First-principles data

Compound & Space group & System & Theory & Remark & Result \\
\hline
RbAg$_{4}$Cd$_{8}$ & I4/mmm & - & r2SCAN meta-GGA & - & bulk modulus B$_{0}$ 55 GPa \\
NaCu7P8N16 & I-4 & - & B3LYP & - & E$_{f}$ -0.2 eV/atom \\
Y$_{5}$Ge$_{2}$Sb$_{2}$ & Cmce & - & r2SCAN meta-GGA & - & elongation of the equilibrium crystal habit 1.02; flatness of the equilibrium crystal shape 1.322; dominant facet family's share of the equilibrium crystal shape (ECS) area 31 %; weighted surface energy of the Wulff shape 0.99 J m⁻²; E$_{form}$ (5 nm NP) -0.937 eV/atom; sphericity of the Wulff shape 0.93 \\
AlGe₂U & P4/mmm & - & r2SCAN meta-GGA & - & shear modulus 62 GPa; tensile modulus 152 GPa \\
Nd3Zn4Si4 & Immm & interstitial N & r2SCAN meta-GGA & 4f moments left out & E$_{bind}$ (single N interstitial) -0.05 eV; relaxation volume of one N interstitial 8.7 Å³; net cell magnetic moment change ΔM for one added N atom 0.00 Bohr magnetons \\
Ho$_{2}$PoS$_{2}$ & Immm & - & the study of doping limits (r2SCAN+rVV10, against HSE06's band edges) & - & E$_{C}$ − E$_{F}$ at the n-type doping limit -0.18 eV; p-type doping limit relative to the valence band maximum 0.61 eV \\
Ag$_{2}$HgSiSe$_{3}$S & P1 & - & r2SCAN meta-GGA & - & E$_{f}$ -0.3 eV/atom \\
CdSb$_{2}$O$_{6}$ & P$\bar{3}$1m & - & r2SCAN, Reuss's bound at 300 K & - & r2SCAN Reuss-averaged bulk modulus at room temperature 109.7 GPa \\
Nb$_{3}$Mo$_{2}$Ru(100) slab & Cmmm & - & r2SCAN meta-GGA & - & surface energy γ 2.8 J m⁻² \\
Sc3Si5 & P-62m & (20-21) surface & DFT (PBEsol) & - & surface energy γ 1.3 J m⁻² \\
NaMg$_{4}$Pd$_{5}$(001) slab & P4/mmm & - & r2SCAN meta-GGA & - & WF 2.1 eV \\
CuNiSe$_{2}$ & P3m1 & - & r2SCAN meta-GGA & the magnetic order is undecided & magnetic moment 0.0 Bohr magnetons per atom \\